DFT results

Calculations on the (010) surface of rubidium superoxide (C2/c, no. 15) (9.0 Å film) with r2SCAN meta-GGA yield an E_vac − E_F of 3.81 eV.

Calculations on Ag substituting for Sn in SnSb2Te4 (R-3m) (1 in 4) with TPSS (remark: doubtful: it includes the strain energy of another functional's geometry) yield a substitutional energy of 0.77 eV.

Calculations on the (11-20) surface of La3As2S (P-3m1, no. 164) (12.8 Å film) with r2SCAN+SOC (remark: doubtful) yield a density of states within about 0.2 eV of the Fermi energy of 0.427 states/eV per atom.

With DFT (PBEsol), we obtain for the (10-11) surface of HfCo6Si6 (P6/mmm, no. 191) (7.3 Å film) a surface energy γ of 2.32 J/m².